Calculated properties

KReO4 in I41/a was studied in DFT-HSE06, where its ΔHf equals -1.87 eV atom⁻¹. In the lab, it shows a formation enthalpy of -264.02 kcal/mol, or -1.9082 eV/atom (298 K). Within DFT-HSE06, AgMg2InTe4 in I-42m, no. 121 is found to have a ΔHf of -0.72 eV atom⁻¹. Within DFT-r2SCAN, Ti6OF in P-31c is found to have a ΔHf of -1.27 eV atom⁻¹. GaPSe2S2 in P21/c, no. 14 was studied in DFT-r2SCAN, where its ΔHf equals -0.43 eV atom⁻¹. Ni5Ge3 in C2/c, no. 15 was studied in DFT-r2SCAN, where its ΔHf equals -0.27 eV atom⁻¹. Within r2SCAN+rVV10, AgGa2AsSe2 in I-4m2 is found to have a ΔHf of -0.47 eV atom⁻¹. Sr2Pd3Sb4 in I4/mmm was studied in DFT-r2SCAN, where its ΔHf equals -0.83 eV atom⁻¹. Within r2SCAN+U, Ca14CuHgO16 in Pmmm, no. 47 is found to have a ΔHf of -2.94 eV atom⁻¹. GaAl2N3 in Cm, no. 8 was studied in r2SCAN+rVV10, where its ΔHf equals -1.35 eV atom⁻¹. Within r2SCAN+U, Cr2O(PO4) in C2/c, no. 15 is found to have a ΔHf of -2.33 eV atom⁻¹. hexagonal Li2O2 in P63/mmc was studied in DFT-HSE06, where its ΔHf equals -1.43 eV atom⁻¹. In experiments on it, the formation enthalpy is -634.3 kJ/mol, or -1.6435 eV/atom (298 K). Within r2SCAN+rVV10, Cu(NH3)Cl in I213, no. 199 is found to have a ΔHf of -0.53 eV atom⁻¹.